{"compound": "LaRuSi2", "space_group": "P21/m", "method": "DFT (r2SCAN)", "E_f [eV/atom]": -0.88}
{"compound": "TlLuYCl7", "space_group": "R3", "method": "hybrid DFT (HSE06)", "E_f [eV/atom]": -2.17}
{"compound": "K2FeBr4", "space_group": "P-1", "method": "r2SCAN+U+rVV10", "E_f [eV/atom]": -1.48}
{"compound": "Li4Fe3TiO8", "space_group": "C2/m", "method": "r2SCAN+U", "E_f [eV/atom]": -2.19}
{"compound": "HfNb3C2Te4", "space_group": "P-3m1", "method": "DFT-PBE", "E_f [eV/atom]": -0.57}
{"compound": "Cs2AgNiF6", "space_group": "P4/mmm", "method": "r2SCAN+U", "E_f [eV/atom]": -2.33}
{"compound": "YbC6", "space_group": "P63/mmc", "method": "DFT (r2SCAN)", "E_f [eV/atom]": -0.06}
{"compound": "BiHgS2Cl", "space_group": "C2/m", "method": "vdW-DF3-opt2", "E_f [eV/atom]": -0.48}
{"compound": "ZnBe2N2", "space_group": "P63mc", "method": "DFT (r2SCAN)", "E_f [eV/atom]": -0.77}
{"compound": "Li2Ho3F11", "space_group": "P1", "method": "DFT (r2SCAN)", "E_f [eV/atom]": -4.11}
{"compound": "MnV4O5", "space_group": "Cm", "method": "r2SCAN+U", "E_f [eV/atom]": -1.96}
{"compound": "Li2VF6", "space_group": "P-31m", "method": "r2SCAN+rVV10", "E_f [eV/atom]": -3.23}
{"compound": "Ni(NH3)2I2", "space_group": "Imm2", "method": "r2SCAN+rVV10", "E_f [eV/atom]": -0.44, "experiment": "Ni(NH3)2I2 (phase not stated): formation enthalpy -350 kJ/mol (single crystal)"}
{"compound": "YCo2Ge2", "space_group": "I4/mmm", "method": "DFT (r2SCAN)", "E_f [eV/atom]": -0.56}
{"compound": "Mn2AlOsO6", "space_group": "R3", "method": "r2SCAN+U", "E_f [eV/atom]": -2.11}
{"compound": "V6PdPt", "space_group": "Pm-3", "method": "DFT (r2SCAN)", "E_f [eV/atom]": -0.33}
{"compound": "Pr6O8(O2)", "space_group": "P1", "method": "DFT (r2SCAN)", "E_f [eV/atom]": -3.33}
{"compound": "LiGeBO4", "space_group": "I-4", "method": "DFT (r2SCAN)", "E_f [eV/atom]": -2.17}
{"compound": "LiScHf2N4", "space_group": "I-4m2", "method": "DFT (r2SCAN)", "E_f [eV/atom]": -1.82}
{"compound": "Cs2YbHgF6", "space_group": "Fm-3m", "method": "DFT (r2SCAN)", "E_f [eV/atom]": -3.01}
{"compound": "Hg2PtF6", "space_group": "R-3", "method": "hybrid DFT (HSE06)", "E_f [eV/atom]": -1.40}
{"compound": "Mn(OH)Br", "space_group": "P63mc", "method": "r2SCAN+rVV10", "E_f [eV/atom]": -1.35}
{"compound": "LiFe3O6", "space_group": "P-31m", "method": "r2SCAN+U", "E_f [eV/atom]": -1.46}
{"compound": "CsYO2", "space_group": "P63/mmc", "method": "hybrid DFT (HSE06)", "E_f [eV/atom]": -2.70}